DFT results

CdHg3Sb4As4 (R3m); HSE06 hybrid DFT (remark: doubtful: it includes the strain energy of another functional's geometry); ΔE<sub>mix</sub> vs. R3m HgSbAs and R3m CdSbAs: 14.27 meV per atom